Crystal, Symmetry, Functional, Result
CoIrZnGa, No. 216, r²SCAN, states at the Fermi level per eV per atom of its element (Co 3d) 0.34; states at the Fermi level per eV per atom of its element (Ir 5d) 0.22; states at the Fermi level per eV per atom of its element (Zn 3d) 0.015; states at the Fermi level per eV per atom of its element (Ga 4s) 0.023; states at the Fermi level per eV per atom of its element (Ga 4p) 0.16
Y10Ga3Sb3, No. 189, r²SCAN, mean Bader basin volume (Y) 19.8 Å³; mean Bader basin volume (Ga) 36.7 Å³; mean Bader basin volume (Sb) 40.2 Å³
Cd3(TeO3)2Br2, No. 12, r2SCAN+rVV10, volume 19.2 Å³/atom
lead(IV) sulfide (PbS2), No. 205, r2SCAN shifted to the HSE06 gap+SOC, direct absorption at 589 nm 19 per μm; efficiency of an ideal solar cell 0.5 μm thick by direct absorption 28.4 %
LaAlSn, No. 187, r²SCAN, states at Fermi level with spin-orbit coupling 0.17 per eV per atom
AuSbOS, No. 4, r²SCAN, hole mass (at 4° from a) 1.5 m_e; hole mass (along b) 6.2 m_e; hole mass (at 4° from the normal to the ab plane) 14 m_e
CrSi2-type niobium digermanide, -, r²SCAN, reflectance (450 nm) 57 %; reflectance (550 nm) 58 %; reflectance (633 nm) 59 %; reflectance (650 nm) 58 %
TiBr2F, No. 71, r2SCAN+U+rVV10, mean electron mass 2.80 m_e